Simulation summary

Within r²SCAN, a B interstitial defect in strontium gold germanide (Sr2AuGe2) [C2/m] is found to have a relaxation volume of one B interstitial of 24.8 Å3 and a net spin moment change of the simulation cell after inserting one boron atom of 0.00 μB.

A B interstitial defect in titanium vanadium carbide (TiV3C) [Pnma] was studied in r²SCAN, where its relaxation volume of one B interstitial equals 6.2 Å3 and its net spin moment change of the simulation cell after inserting one boron atom equals 0.00 μB.

Within r²SCAN, a B interstitial defect in alpha-NiS [P63/mmc] is found to have a relaxation volume of one B interstitial of 11.3 Å3 and a net spin moment change of the simulation cell after inserting one boron atom of 1 μB.